Simulation summary

Task: estimate the r²SCAN result for the Tl/SiGe(100) interface.
Answer: interface energy 0.731 J/m²

Q: What does r²SCAN give for Ti2AlC on CdSe(0001)?
A: The interface energy is -0.717 J/m².

Task: estimate the r²SCAN result for the Rh2Si/ZnSe(110) interface.
Answer: interface energy 1.33 J/m²

Task: estimate the r²SCAN result for the NiSi2/SiGe(100) interface.
Answer: interface energy 0.904 J/m²

Task: estimate the r²SCAN result for Ni3Ge on Ge(001).
Answer: interface energy 0.977 J/m²

Task: estimate the r²SCAN result for the Pb/AlGaAs2(001) interface.
Answer: interface energy 0.590 J/m²

Q: What does r²SCAN give for the IrSi/Si(111) interface?
A: The interface energy is 0.864 J/m².

Task: estimate the r²SCAN result for Ru on BAs(001).
Answer: interface energy 1.31 J/m²

Q: What does r²SCAN give for the Pd2Si/Ge(110) interface?
A: The interface energy is 0.732 J/m².

Task: estimate the r²SCAN result for TiSi2 on Si(111).
Answer: interface energy 1.34 J/m²

Task: estimate the r²SCAN result for the WSi2/BP(110) interface.
Answer: interface energy 2.35 J/m²

Task: estimate the r²SCAN result for the Ti5Ge3/Si(110) interface.
Answer: interface energy 0.0452 J/m²

Q: What does r²SCAN give for the CaSi/InAs(100) interface?
A: The interface energy is -0.483 J/m².

Q: What does r²SCAN give for Ti3SiC2 on BeTe(001)?
A: The interface energy is -0.417 J/m².

Q: What does r²SCAN give for the Sb/Si(100) interface?
A: The interface energy is 0.512 J/m².

Task: estimate the r²SCAN result for the Mo/AlGaAs2(110) interface.
Answer: interface energy 1.28 J/m²